Computed values

At the rVV10 level, C2H6N4Se2 [#14] shows a computed band gap of 1.14 eV.

At the HSE06 level, GeSi4C5 [#156] shows a computed band gap of 2.55 eV.

At the HISS level, LaYSbAs [#160] shows a computed band gap of 0.00 eV.

At the LDA level, CrPt2Cu [#123] shows a computed band gap of 0.00 eV.

According to HSE06, KZnCdBO3Cl2 [#146] (at 0.5 GPa) has a computed band gap of 4.73 eV.

According to HSE06, RbCrSe2O8 [P-3] (spins parallel) has a computed band gap of 4.69 eV.

At the r2SCAN+rVV10 level, Ag4In3 [I4/mmm] shows a computed band gap of 0.00 eV.

According to r²SCAN, HfTe [#194] has a computed band gap of 0.00 eV.

At the PBEsol level, Cu3CS4 [#121] (+1% strain along the [001] axis, no transverse cell relaxation) shows a computed band gap of 0.00 eV.

According to SCAN, MgIr2Ga2 [#127] (at 6 GPa) has a computed band gap of 0.00 eV.

According to GW (G0W0 from r2SCAN), SnSiN2 [#46] (at 5 GPa) has a computed band gap of 0.92 eV.

According to HSE06, BeZn4S3Se2 [#160] has a computed band gap of 2.74 eV.

At the BLYP level, La3YAu4Sn4 [#12] shows a computed band gap of 0.00 eV.

At the HSE06 level, AgH2PO4 [#43] shows a computed band gap of 4.74 eV.

According to EV93, MgCdCu2O4 [#65] has a computed band gap of 0.00 eV.

According to HSE12, Al2Ga3N3As2 [#5] ((001)-plane biaxial strain: -3%) has a computed band gap of 1.78 eV.

According to HSE06, In2SnBr2I4 [#12] has a computed band gap of 1.12 eV.

At the WC level, B2PAs [#160] ((10-10)-plane biaxial strain: +2.4%) shows a computed band gap of 0.69 eV.

According to N12, Fe3NiS6 [R-3] has a computed band gap of 0.00 eV.

At the DSH level, PbCd4Se5 [Imm2] shows a computed band gap of 2.26 eV.

According to TPSSh, InAl6P7 [#160] (+2% [11-20] uniaxial strain) has a computed band gap of 1.50 eV.

At the HSE06 level, In2Si2O7 [C2/m] (-1.6% uniaxial strain along [001]) shows a computed band gap of 4.74 eV.

At the LDA level, CoOF [P41212] (remark: not the ground state) shows a computed band gap of 0.00 eV.

Experiment gives unstrained As2O3 (phase not stated) a band gap of 4.0 eV. At the HSE06+D3 level, arsenic trioxide [#160] (-1% [1-100] uniaxial strain) shows a computed band gap of 4.62 eV.

At the DD-r2SCANH level, In2GaAl5N8 [Cm] shows a computed band gap of 3.77 eV.

At the HSE06 level, Ti2Nb4Mo8AlAg [#12] (-1.6% [100] uniaxial strain) shows a computed band gap of 0.00 eV.

According to PBEsol+SOC, PtNi4 [I4/mmm] (spins ferromagnetic) has a computed band gap of 0.00 eV.

At the TASK level, RbLi3S2 [C2/m] (+0.75% biaxial strain in the (100) plane) shows a computed band gap of 5.43 eV.

At the B1WC level, Sr4BaO5 [#87] shows a computed band gap of 3.84 eV.

According to HSE06, PtFe5 [#12] (NM calculation) has a computed band gap of 0.00 eV.

At the DSH level, carbon dioxide [#205] (+3% [110] uniaxial strain) shows a computed band gap of 12.31 eV.

According to SCAN, W3CrO12 [I4mm] has a computed band gap of 0.00 eV.